[rev-vdW-DF2] solid Fe(C10H12O)(CO)3 (C10H12O has SMILES CC(=O)C=CC1=CCCC=C1), molecular crystal, SG P21/c, 4 f.u./primitive cell (remark: this method missed its lab check on differences between like compounds): change in zero-point energy on sublimation = -4.5 kJ/mol
[rev-vdW-DF2] solid Cr(C7H8)(C7H5N) (C7H8 has SMILES Cc1ccccc1, C7H5N has SMILES N#Cc1ccccc1), molecular crystal, space group Pbca, 8 formula units per primitive cell (remark: this method missed its lab check on differences between like compounds): change in zero-point energy on sublimation = -3.5 kJ/mol
[rev-vdW-DF2] solid C12H37B2N5Si2 (SMILES CN(C)B(N[Si](C)(C)C)N(B(N(C)C)N(C)C)[Si](C)(C)C), molecular crystal, SG P21/c, 4 f.u./primitive cell (remark: this method missed its lab check on differences between like compounds): change in zero-point energy on sublimation = -3.2 kJ/mol
[rev-vdW-DF2] sublimation Zn4(C5H9O)4(Et)4(s) → Zn4(C5H9O)4(Et)4(g) (C5H9O has SMILES [O-]CC1CCC1), molecular crystal, SG I41/a, 2 f.u./primitive cell (remark: this method missed its lab check on differences between like compounds): change in zero-point energy on sublimation = -4.7 kJ/mol